Q: What does SevenNet-l3i5 (machine-learned potential) give for Na4OCl2 (I4/mmm, #139)?
A: The bulk modulus K is 27 GPa.

Q: What does SevenNet-0 (machine-learned potential) give for Nb3HfC4 (Pm-3m, #221)?
A: The bulk modulus K is 291 GPa.

Q: What does SevenNet-l3i5 (machine-learned potential) give for Ru2CuAl3 (P4/mmm)?
A: The bulk modulus K is 149 GPa.

Q: What does DFT-HSE06 give for In2Mg6N (Fm-3m, #225)?
A: The bulk modulus K is 52 GPa.

Q: What does Stillinger-Weber (force field) give for Cd5ZnTe4Se2 (Cm)?
A: The bulk modulus K is 48 GPa.

Task: estimate the DFT-PBEsol result for SnIrCoMn (Pmmm, #47).
Answer: bulk modulus K 194 GPa

Task: estimate the DFT-PBEsol result for W2GeSi (Fm-3m, #225).
Answer: bulk modulus K 237 GPa

Q: What does DFT-HSE06 give for Co2NiSiGe (P-6m2, #187)?
A: The bulk modulus K is 205 GPa.